compound & space group & case & method & remark & result \\
\hline
orthorhombic K$_2$PbSb$_2$ & Ibam & - & hybrid DFT (HSE06) & without LO-TO splitting & highest zone-center phonon frequency 156 cm⁻¹ \\
cubic Rb$_2$ZnF$_6$ & Fm$\bar{3}$m & in the unit cell of Rb$_2$HgF$_6$ & DFT (r2SCAN) & - & lowest optical phonon at the zone centre (negative if imaginary) 74.64 cm⁻¹ \\
orthorhombic Ca$_4$PdPtAu$_2$P$_4$ & Imm2 & - & PET-OMat-S (machine-learned potential) & - & bulk modulus 76 GPa \\
1T-VSe$_2$ & - & -0.8% (0001) biaxial strain & rVV10 & - & density of states within about 0.2 eV of the Fermi level 0.537 states/eV per atom; mean Fermi velocity 3.102 10⁵ m/s; spin polarisation near the Fermi level -0.91 %; largest spin moment on one atom 0.747 μB; energy relative to the unstrained cell 0.967 meV/atom; mean in-plane stress, positive in tension -0.824 GPa \\
trigonal Tl$_3$Ga$_3$S$_3$Te$_2$Se & P31m & - & rVV10 & - & elastic constant C33 31.46 GPa; elastic constant C44 10.66 GPa; Poisson's ratio (Hill average) 0.313 \\
tetragonal AgCuCdGeS$_4$ & I$\bar{4}$ & - & DFT (r2SCAN) & - & volume 21.3 Å³ per atom \\
NbTiB4 & P6/mmm & - & hybrid DFT (HSE06) & - & density of states within about 0.2 eV of the Fermi level 0.202 states/eV per atom \\
rhombohedral LaPdCuZn & R3m & -1.2% (11$\bar{2}$0) biaxial strain & mBEEF & - & calculated band gap 0.00 eV \\
ScZrTaO6 & P42nm & +2.4% biaxial strain in the (001) plane, other dimensions held & DFT (PBEsol) & - & mean in-plane stress, positive in tension 9.344 GPa \\
hexagonal NbZn$_2$ & P6/mmm & - & r²SCAN+rVV10 & - & formation energy -0.08 eV per atom \\
tetragonal Zr$_3$Pt$_3$Ge$_2$C & I$\bar{4}$m2 & - & DFT (PBEsol) & - & elastic constant C13 145.7 GPa; elastic constant C33 197.4 GPa; elastic constant C44 33.85 GPa; Poisson's ratio (Hill average) 0.398; longitudinal speed of sound in a polycrystal 4.504 km/s; transverse speed of sound in a polycrystal 1.857 km/s \\
monoclinic AlPS$_2$Se$_2$ & C2 & - & PET-OMat-S+D3(BJ) (machine-learned potential) & - & formation energy -0.50 eV per atom \\